First-principles data

Formula  Symmetry  Case  Method  Result
Ra$_{3}$Sr$_{3}$Sb$_{2}$N$_{2}$  P6$_{3}$/mmc  -  r2SCAN+rVV10  shear elastic modulus 32 GPa; tensile modulus 77 GPa
CaO$_{2}$  I4/mmm  -  DFT-r2SCAN  electronic dielectric permittivity ε$_{el}$ (r2SCAN meta-GGA) 3.23
LaRhSe$_{3}$  Pnma  -  perturbation theory (r2SCAN)  ε$_{∞}$ (AMSET input) 16.7
LuSnSbO6  P312  -  DFT-r2SCAN  phononic thermal conductivity κ$_{ph}$ parallel to the crystallographic a axis at 300 K from the BTE at the r2SCAN level 15.34 W/m·K; κ$_{lat}$,b (300 K, BTE, r2SCAN) 15.34 W/m·K; lattice contribution to the c-axis thermal conductivity at 300 K from Boltzmann transport theory at the r2SCAN level 12.86 W/m·K; cutoff MFP giving half of the total lattice thermal conductivity at 300 K by the BTE with the r2SCAN meta-GGA 77.1 nm; Tr(κ$_{L}$)/3 of the isotopically pure material at 300 K (BTE, r2SCAN functional) 14.64 W/m·K; fractional four-phonon contribution to the inverse lifetime of heat-carrying phonons at 300 K from Boltzmann transport theory at the r2SCAN level 3.3 %
ordered CdSe$_{0.75}$S$_{0.25}$  Pmn2$_{1}$  -  DFT-HSE06  calculated direct band gap 1.68 eV
ordered K$_{0.625}$Li$_{0.375}$TiO$_{5}$As  P1  -  r2SCANh  mean atomic volume 14 Å3/atom
YAgSb  F-43m  (111)-oriented surface  r2SCAN+rVV10  γ$_{surf}$ 0.6 J m⁻²
Fe$_{6}$Ga$_{2}$B  Fm-3m  -  DFT-r2SCAN  ΔH$_{f}$ 0.0 eV atom⁻¹
Ni$_{2}$Zn$_{3}$Si  Fd-3m  -  Meep, on r2SCAN  extinction ratio of the wire grid at 248 nm 26.9 dB; WGP transmittance at 248 nm 49 %
TiNb$_{4}$In  C2/m  -  DFT-r2SCAN  K$_{0}$ 149 GPa
Nb$_{2}$V$_{3}$Si$_{4}$  P2$_{1}$/c  (10-1)-oriented surface  DFT-r2SCAN  γ$_{surf}$ 2.3 J m⁻²
Sr2MgGe2O7  P-421m  -  DD-r2SCANH with spin-orbit coupling  minimum direct energy gap less the fundamental gap with the dielectric-dependent hybrid DD-r²SCANH 0.07 eV
BeCdSi$_{2}$As$_{4}$  I-4  -  r2SCANh  calculated VBM–CBM gap 1.9 eV
Ca$_{2}$CuO$_{2}$Cl  R-3m  -  optB86b-vdW  mean atomic volume 18 Å3/atom
Li3OCl  Pm-3m  -  Boltzmann equation in r2SCAN  mean relative spectral width of the phonon modes at 300 K from Boltzmann transport theory at the r²SCAN level 10.37 %
Bi$_{3}$Se$_{4}$Br  C2/m  -  r2SCAN+rVV10  shear elastic modulus 16 GPa; tensile modulus 42 GPa